Formula; Case; Theory; Remark; Result
cubic GeTe(111)/SrMg2Sb2(0001); -; r2SCAN+rVV10; -; "work of separation 0.59 J/m2; shortest film–substrate distance 2.65 Å; interfacial dipole energy 0.57 eV"
R32 Ni3S2(10-11) on I4mm Pb2ZrTiO6(110) [perovskite (100)]; -; r2SCAN+rVV10; -; "shortest film–substrate distance 2.01 Å; interfacial dipole energy 0.94 eV"
amorphous SiO2/largely crystalline HfO2 with an oxide layer of 75% Ho and 25% Ti; -; r2SCAN with HSE06's opening; "a learned potential made the glass; 4f levels left out"; calculated slab band-gap energy 4.509 eV
BAs(110)/Si(111); -; r2SCAN+rVV10; -; shortest film–substrate distance 2.05 Å
H interstitial at the Ti5Si3(0001)/Si0.5Ge0.5(111) interface; 1.88×10¹⁴ per cm²; DFT-r2SCAN; "an idealized interface; this method failed its lab check"; dopant-induced shift of the electron Schottky barrier -0.03 eV
F-43m GaAs(111)B on F-43m InP(111)A, fit 3; -; r2SCAN+rVV10; -; "work of separation 2.03 J/m2; shortest cross-interface distance d_min 2.42 Å; dipole at the interface 0.57 eV"
YIr2(110)/ZnSnSb2(110); -; r2SCAN+rVV10; this method failed a lab check: work of separation; work of separation 2.64 J/m2
Ag2F(01-11)/cubic ZrO2(111); -; r2SCAN+rVV10; this method failed a lab check: work of separation; work of separation 1.16 J/m2
Al2O3–crystalline MoYC2 interface, with 4.5 O/nm² at the interface; -; DFT-r2SCAN; a learned potential made the glass; work function of the separated electrode 3.642 eV
N-terminated diamond(001)/WIr interface; -; DFT-r2SCAN; -; γ_int 3.60 J/m2
Bi4Si3O12(100) deposited on hexagonal CdSe(11-20); -; r2SCAN+rVV10 with HSE06 band edges; -; valence band offset ΔE_v (positive if lower in CdSe) -1.93 eV
Lu2WO6(001) deposited on Si(110); -; r2SCAN+rVV10 with HSE06 band edges; -; "valence band offset ΔE_v (positive if lower in Si) -3.75 eV; conduction band offset ΔE_c (positive if lower in Si) -0.12 eV"